| compound | symmetry | method | formation energy [eV/atom] |
|---|---|---|---|
| monoclinic Hf2TaC | P21/m | r2SCAN | -0.5 |
| orthorhombic ScCrTaO7 | Ima2 | r2SCAN+rVV10 | -2.7 |
| monoclinic LiMg2NiO4 | C2/m | r2SCAN+U | -2.3 |
| orthorhombic Ga3VO6 | Pna21 | r2SCAN+U | -2.2 |
| monoclinic W4MnSi2 | C2/m | r2SCAN | 0.0 |
| monoclinic PdRu2O4 | P21/c | r2SCAN | -0.9 |
| triclinic ordered Ba0.6Ca0.4O | P1 | r2SCAN | -2.9 |
| MnPd3 | P63/mmc | revTPSS | -0.2 |
| hexagonal TaCo3Ru4 | P-6m2 | r2SCAN | 0.0 |
| Sn2OS3 | C2/m | r2SCAN+rVV10 | -0.8 |
| orthorhombic Mn2PdPt | Cmmm | r2SCAN | -0.7 |
| orthorhombic IrO(AsO4) | Pnma | r2SCAN+rVV10 | -1.0 |